{"formula": "SrAg2NiF6", "sg": "P2_1/c, #14", "xc": "r2SCAN+U and HSE06", "ν of the strongest IR band [cm-1]": 382, "IIR of the strongest band [km/mol]": 262, "summed IR intensity ΣI_IR [km/mol]": 1970, "wavenumber of the highest-lying longitudinal polar phonon [cm-1]": 467}